Computed values

ordered Hf0.5Zr0.5O2 [Pc], Co-on-Hf substitution (Co(Hf)), polar orthorhombic phase, Hf and Zr in alternate (001) planes, charge -2, spin 3/2, about C1 symmetry, nucleus: Zr with 7 O at 1.98 to 2.29 Å, 3.6 Å from the atom with the most spin | r2SCAN on HSE06 geometries (remark: not checked against measurements; the sign means little, as η is near 1) | quadrupole coupling eQVzz/h of ⁹¹Zr -27.7 MHz
4H-SiC(11-20), clean before adsorbing 1.9 H nm⁻², reaction 1/2 H2(g) → H(surface), cell area 1.07 nm² | r2SCAN+rVV10 (remark: this method missed its lab check on metals) | mean reaction energy (from zero up to this coverage) -1.27 eV
gaseous InCl2(NiPr2), name: dichloro(diisopropylamido)indium | binary-encounter-Bethe (BEB) theory on G0W0 levels//ωB97X-D3(BJ) (remark: not checked against measurements) | total electron-impact ionization cross section at 70 eV 30.4 Å² | total electron-impact ionization cross section at 100 eV 29.6 Å² | total electron-impact ionization cross section at 200 eV 23.5 Å² | total electron-impact ionization cross section at 500 eV 13.8 Å² | total electron-impact ionization cross section at 1000 eV 8.42 Å²
AlN:Ca,Hf (8.33 and 8.33 cat%, respectively), layered hexagonal structure with the layers fixed flat, εxx = εyy = +2% referred to the wurtzite phase's (0001) plane, one SQS realization, Al40Ca4Hf4N48 | r2SCAN+rVV10 | volume per cation site 20.51 Å³ | c/a ratio 1.358 | mean in-plane stress (positive if tensile) -15.8 GPa
SiF4 adsorbed on Si-terminated IrSi(011) (axes b < a < c) precovered with 10.2 F per nm², 1.57 nm² cell | r2SCAN+rVV10//rev-vdW-DF2 (remark: the same calculation in rev-vdW-DF2 missed its lab check on clean surfaces; the surface itself rearranges; the layer rearranges into a lower form than its reference; the layer has a lower arrangement that the search missed; the search may have missed a lower arrangement of the layer; may include a further rebuilding of the surface) | adsorption energy (negative if bound) -0.27 eV | change in adsorption energy from the clean surface (positive if weaker) 0.06 eV
clean W(110) surface, Cl atom (bonded to 3 W of the surface; one of 2 alike) of the adsorbed product of the step TiCl3* → TiCl2* + Cl* (earlier: TiCl4 dissociates at its bond to Cl), 0.88 nm⁻² coverage | PBEsol ΔSCF on r2SCAN+rVV10 geometries (remark: its lab check passed, but had no case like this; the product may have lower forms) | core-level Cl 2p3/2 binding energy (from the Fermi level, calibrated to one measured line) 199.58 eV
gaseous IrCp(CO)(PH3), name: carbonyl(cyclopentadienyl)(phosphine)iridium | G0W0@ωB97X-D3(BJ)//ωB97X-D3(BJ) (remark: not checked against measurements) | binding energy of occupied level 1 (counted from the highest, with levels of like energy grouped) 6.9 eV | binding energy of occupied level 2 (counted from the highest, with levels of like energy grouped) 7.7 eV | binding energy of occupied level 3 (counted from the highest, with levels of like energy grouped) 8.5 eV | binding energy of occupied level 4 (counted from the highest, with levels of like energy grouped) 9.4 eV | binding energy of occupied level 5 (counted from the highest, with levels of like energy grouped) 9.6 eV | binding energy of occupied level 6 (counted from the highest, with levels of like energy grouped) 10.3 eV
RuCp2 adsorbed on bare amorphous Al2O3, coverage 0.90 per nm², intact | r2SCAN+rVV10 in VASP (remark: not checked against measurements; one small patch, and a learned potential made the glass; a bond of the surface opens) | adsorption energy (negative if bound) -1.20 eV
CHOH adsorbed on the Ru(10-15) surface with 1.8 preadsorbed Cp ligands per nm², A = 1.69 nm² | r2SCAN+rVV10//rev-vdW-DF2 (remark: the same calculation in rev-vdW-DF2 missed its lab check on clean surfaces) | formation energy (against CH4(g), H2O(g) and H2(g)) 0.86 eV
wurtzite GaN [P63mc], Sc on Ga's site next to a vacancy of Ga, charge -1, spin 1, about Cs symmetry, nucleus: Sc with 4 N at 1.97 to 2.16 Å, part of the defect, 4.56 Å from the atom with the most spin | r2SCAN on HSE06 geometries | net spin on the atom (in its Voronoi cell) 0.005 electrons
ZrF4 bulk [C2/c], etch reaction ZrF4(s) + 4 H2O(g) → Zr(OH)4(g) + 4 HF(g) | RPBE//r2SCAN+rVV10 (remark: only r2SCAN+rVV10 has a lab check's verdict) | overall reaction energy per atom removed 2.87 eV
amorphous mixed oxide of indium, gallium and zinc in the atomic proportions 2:3:1, O atom (bonded to 1 Ga and 2 Zn; 3.08 Å from the defect) at an O vacancy (charge +2; the missing O was bonded to 2 In and 1 Ga; nearest metals In at 1.7 Å, Ga at 2.1 Å, In at 2.5 Å, Ga at 2.8 Å and Zn at 3.0 Å) | LAK on r2SCAN geometries (remark: such values missed their lab check; a learned potential made the glass; includes a lasting rearrangement of the glass) | quadrupole coupling C_Q of ¹⁷O 6.30 MHz
anatase TiO2 [I41/amd], Mg on Ti's site next to interstitial H, charge 0, spin 1/2, about Cs symmetry, nucleus: O with 3 Ti at 1.93 to 1.99 Å, 2.71 Å from the atom with the most spin, mean of 2 alike | PBEsol on HSE06 geometries (remark: this charge is never the stable one) | isotropic ¹⁷O hyperfine coupling a -7.47 MHz | axial ¹⁷O hyperfine coupling b (A∥ = a + 2b) -9.93 MHz | quadrupole coupling eQVzz/h of ¹⁷O -1.07 MHz | net spin on the atom (in its Voronoi cell) 0.063 electrons
amorphous In-Ga-Zn oxide (In:Ga:Zn = 1:4:1), O atom (bonded to 2 In and 1 Ga; 2.65 Å from the defect) at interstitial H (charge +1; as a hydroxyl; nearest metals Ga at 2.3 Å, In at 2.5 Å, In at 2.5 Å, Ga at 2.6 Å and Ga at 2.8 Å) | LAK on r2SCAN geometries (remark: such values missed their lab check; a learned potential made the glass) | quadrupole coupling C_Q of ¹⁷O 4.36 MHz
bare Nb(110) surface, ordered monolayer of the thiol C4H10S (R-SH → RS* + ½ H2, R = butyl) | r2SCAN+rVV10 on rev-vdW-DF2 geometries (remark: this kind of calculation missed its lab check) | packing density with the lowest energy per molecule (out of 3.72, 4.34 and 5.21) 3.72 molecules/nm²
homogeneous gas reaction in which Sn(C2H5)2(CH3)2 and Zn(C2H5)2 swap ligands to yield Sn(C2H5)3(CH3) and Zn(C2H5)(CH3) | transition-state theory with Eckart tunneling on r2SCAN-D4//ωB97X-D3(BJ) (remark: not checked against measurements) | log10 of the rate constant in cm³ molecule⁻¹ s⁻¹ (100 °C, high-pressure limit) -33.2 | log10 of the rate constant in cm³ molecule⁻¹ s⁻¹ (200 °C, high-pressure limit) -29.8 | log10 of the rate constant in cm³ molecule⁻¹ s⁻¹ (300 °C, high-pressure limit) -27.4 | log10 of the rate constant in cm³ molecule⁻¹ s⁻¹ (400 °C, high-pressure limit) -25.8